DFT results

gas-phase dissociative electron attachment e⁻ + In(OMe) → In + OCH3⁻ by PBE0-D3(BJ)//ωB97X-D3(BJ) (remark: not checked against measurements) → E_th (thermochemical, 0 K) 1.86 eV
gas-phase dissociative electron attachment e⁻ + TaCl(OMe) → TaCl + OCH3⁻ by PBE0-D3(BJ)//ωB97X-D3(BJ) (remark: not checked against measurements; a ground state's spin is unsure) → E_th (thermochemical, 0 K) 3.98 eV